DFT results

| Crystal | Space group | Functional | Mean free path of conduction electrons at 300 K with the r2SCAN meta-GGA [nm] |
|---|---|---|---|
| TiBeSi | P-6m2 | phonons alone in r2SCAN, at 300 K | 18.4 |
| SrNi2B2N | No. 139 | phonons alone in r2SCAN, at 300 K | 4.2 |
| B2 ThTe | - | phonons alone in r2SCAN, at 300 K | 26.0 |
| RbRh2P2 | No. 139 | phonons alone in r2SCAN, at 300 K | 12.8 |
| Ti3N2H | No. 164 | phonons alone in r2SCAN, at 300 K | 1.7 |
| CaNi2As2 | No. 139 | phonons alone in r2SCAN, at 300 K | 5.3 |
| HfTi2Os3 | No. 123 | phonons alone in r2SCAN, at 300 K | 58.7 |
| NbPS | No. 71 | phonons alone in r2SCAN, at 300 K | 3.2 |